At the r2SCAN meta-GGA level, Co3AlSi5 (#15) shows a mass per unit volume of 4.94 g cm⁻³, an energy above the lowest-energy combination of other phases of 32 meV atom⁻¹, a cohesive energy E_c of 4.95 eV atom⁻¹ and a D(E_F) of 0.43 per eV per atom.
At the r2SCAN meta-GGA level, Ba3InN (#12) shows a mass per unit volume of 4.95 g cm⁻³, an energy above the lowest-energy combination of other phases of -11 meV atom⁻¹, a cohesive energy E_c of 3.26 eV atom⁻¹ and a D(E_F) of 0.42 per eV per atom.
At the r2SCAN meta-GGA level, RbCu2TaTe4 (#40) shows a mass per unit volume of 5.84 g cm⁻³, an energy above the lowest-energy combination of other phases of -8 meV atom⁻¹ and a cohesive energy E_c of 3.76 eV atom⁻¹.
At the r2SCAN meta-GGA level, ScTi2N3 (P-3m1) shows a mass per unit volume of 5.05 g cm⁻³, an energy above the lowest-energy combination of other phases of 0 meV atom⁻¹, a cohesive energy E_c of 6.65 eV atom⁻¹ and a D(E_F) of 0.33 per eV per atom.
According to r2SCAN meta-GGA, Li3SbO4 (#217) has a mass per unit volume of 4.56 g cm⁻³, an energy above the lowest-energy combination of other phases of 40 meV atom⁻¹ and a cohesive energy E_c of 4.31 eV atom⁻¹.
At the r2SCAN meta-GGA level, cubic AgNbO3 shows a mass per unit volume of 6.64 g cm⁻³, an energy above the lowest-energy combination of other phases of 45 meV atom⁻¹ and a cohesive energy E_c of 5.60 eV atom⁻¹. When AgNbO3 (perovskite type) is measured, the density is 6.782 g/cm³ (X-ray cell volume).
At the r2SCAN+rVV10 level, Y5Te8 (#12) shows a mass per unit volume of 5.24 g cm⁻³, an energy above the lowest-energy combination of other phases of 81 meV atom⁻¹, a cohesive energy E_c of 4.74 eV atom⁻¹ and a D(E_F) of 0.41 per eV per atom.
According to r2SCAN meta-GGA, BiZn2VO6 (Pnma) has a mass per unit volume of 6.15 g cm⁻³, an energy above the lowest-energy combination of other phases of 14 meV atom⁻¹ and a cohesive energy E_c of 4.60 eV atom⁻¹.
According to r2SCAN+rVV10, α-PbO has a mass per unit volume of 9.34 g cm⁻³, an energy above the lowest-energy combination of other phases of -197 meV atom⁻¹ and a cohesive energy E_c of 4.25 eV atom⁻¹. Experiment gives it a density of 9.3 g/cm³ (litharge (tetragonal)) and a cohesive energy of 3.4214 eV per atom (red, 0 K).
At the r2SCAN meta-GGA level, Si2(CN2)N2 (#5) (NM calculation) shows a mass per unit volume of 2.28 g cm⁻³ and a cohesive energy E_c of 5.93 eV atom⁻¹.
At the r2SCAN meta-GGA level, Ti6AuIn (#200) shows a mass per unit volume of 7.24 g cm⁻³, an energy above the lowest-energy combination of other phases of 15 meV atom⁻¹, a cohesive energy E_c of 4.52 eV atom⁻¹ and a D(E_F) of 0.93 per eV per atom.
At the r2SCAN+rVV10 level, KPb4S5 (I4/m) shows a mass per unit volume of 6.58 g cm⁻³, an energy above the lowest-energy combination of other phases of 34 meV atom⁻¹, a cohesive energy E_c of 3.60 eV atom⁻¹ and a D(E_F) of 0.41 per eV per atom.
According to r2SCAN meta-GGA, Cu3NbTe3S (R3m) has a mass per unit volume of 5.79 g cm⁻³, an energy above the lowest-energy combination of other phases of 9 meV atom⁻¹ and a cohesive energy E_c of 3.93 eV atom⁻¹.
At the r2SCAN meta-GGA level, KPt2In5 (#71) shows a mass per unit volume of 8.53 g cm⁻³, an energy above the lowest-energy combination of other phases of 53 meV atom⁻¹, a cohesive energy E_c of 3.49 eV atom⁻¹ and a D(E_F) of 0.37 per eV per atom.
At the r2SCAN meta-GGA level, wurtzite-derived BeSiN2 shows a mass per unit volume of 3.24 g cm⁻³, an energy above the lowest-energy combination of other phases of -143 meV atom⁻¹ and a cohesive energy E_c of 5.91 eV atom⁻¹. When it is measured, the density is 3.24 g/cm³ (298 K, X-ray).
According to r2SCAN meta-GGA, Nb3GeC (#63) has a mass per unit volume of 8.17 g cm⁻³, an energy above the lowest-energy combination of other phases of -16 meV atom⁻¹, a cohesive energy E_c of 6.79 eV atom⁻¹ and a D(E_F) of 0.45 per eV per atom.
At the r2SCAN meta-GGA level, V6Si5 (Ibam) shows a mass per unit volume of 5.21 g cm⁻³, an energy above the lowest-energy combination of other phases of 6 meV atom⁻¹, a cohesive energy E_c of 5.24 eV atom⁻¹ and a D(E_F) of 0.61 per eV per atom. When V6Si5 (Ti6Ge5 type, Immm) is measured, the density is 5.09 g/cm³.
According to r2SCAN+rVV10, MgGa2Te2S2 (#164) has a mass per unit volume of 4.42 g cm⁻³, an energy above the lowest-energy combination of other phases of -7 meV atom⁻¹ and a cohesive energy E_c of 3.60 eV atom⁻¹.
According to r2SCAN meta-GGA, YAlC (#63) has a mass per unit volume of 3.95 g cm⁻³, an energy above the lowest-energy combination of other phases of 187 meV atom⁻¹, a cohesive energy E_c of 5.44 eV atom⁻¹ and a D(E_F) of 0.19 per eV per atom.
According to r2SCAN meta-GGA, Ag7Te2Br3 (#36) has a mass per unit volume of 6.75 g cm⁻³, an energy above the lowest-energy combination of other phases of 27 meV atom⁻¹ and a cohesive energy E_c of 2.64 eV atom⁻¹.
At the r2SCAN meta-GGA level, Sc6ReO12 (#148) shows a mass per unit volume of 5.01 g cm⁻³, an energy above the lowest-energy combination of other phases of 14 meV atom⁻¹ and a cohesive energy E_c of 6.87 eV atom⁻¹.
At the r2SCAN meta-GGA level, V4Ga2N (#141) shows a mass per unit volume of 6.68 g cm⁻³, an energy above the lowest-energy combination of other phases of 66 meV atom⁻¹, a cohesive energy E_c of 4.74 eV atom⁻¹ and a D(E_F) of 0.45 per eV per atom.
At the r2SCAN+rVV10 level, Mn2FeO5 (#63) shows a mass per unit volume of 4.74 g cm⁻³, an energy above the lowest-energy combination of other phases of 64 meV atom⁻¹, a cohesive energy E_c of 5.17 eV atom⁻¹ and a D(E_F) of 0.19 per eV per atom.
At the r2SCAN meta-GGA level, Th3Hg2C (#59) shows a mass per unit volume of 12.17 g cm⁻³, an energy above the lowest-energy combination of other phases of -12 meV atom⁻¹, a cohesive energy E_c of 4.78 eV atom⁻¹ and a D(E_F) of 0.49 per eV per atom.
According to r2SCAN+U, LiNi4O8 (#12) has a mass per unit volume of 4.64 g cm⁻³ and an energy above the lowest-energy combination of other phases of 82 meV atom⁻¹.
According to r2SCAN meta-GGA, B4C (#8) has a mass per unit volume of 2.54 g cm⁻³, an energy above the lowest-energy combination of other phases of -41 meV atom⁻¹ and a cohesive energy E_c of 6.58 eV atom⁻¹. In experiments on B12C3 (boron carbide type, R-3m), the density is 2.52 g/cm³. In experiments on B4C (R-3m), the cohesive energy is 3020 kJ/mol.
According to r2SCAN+U+rVV10, Ba2FeO3Br (#129) has a mass per unit volume of 5.85 g cm⁻³ and an energy above the lowest-energy combination of other phases of -5 meV atom⁻¹.
At the r2SCAN+U level, CdMnSnO4 (#91) shows a mass per unit volume of 6.24 g cm⁻³ and an energy above the lowest-energy combination of other phases of -8 meV atom⁻¹.
According to r2SCAN meta-GGA, LaSn2 (Cmmm) has a mass per unit volume of 7.01 g cm⁻³, an energy above the lowest-energy combination of other phases of 15 meV atom⁻¹, a cohesive energy E_c of 4.20 eV atom⁻¹ and a D(E_F) of 0.44 per eV per atom.
According to r2SCAN meta-GGA, Ba2VCl6 (#14) has a mass per unit volume of 3.56 g cm⁻³, an energy above the lowest-energy combination of other phases of 2 meV atom⁻¹ and a cohesive energy E_c of 4.37 eV atom⁻¹.
At the r2SCAN+rVV10 level, MgFeGe (#129) shows a mass per unit volume of 5.35 g cm⁻³, an energy above the lowest-energy combination of other phases of 45 meV atom⁻¹, a cohesive energy E_c of 3.78 eV atom⁻¹ and a D(E_F) of 0.41 per eV per atom.
According to r2SCAN meta-GGA, SrAl2O(BO3)2 (#167) has a mass per unit volume of 2.73 g cm⁻³, an energy above the lowest-energy combination of other phases of 22 meV atom⁻¹ and a cohesive energy E_c of 6.50 eV atom⁻¹.